DFT results

According to r²SCAN+rVV10, ZrCl4/Ge(100)-(2×1)-H (one H bonded to each dimer atom) (coverage 0.78 per nm², intact) has a shortest bond from adsorbate Zr to surface H of 2.35 angstrom and a largest Δd(Zr-Cl) on adsorption of 0.025 angstrom.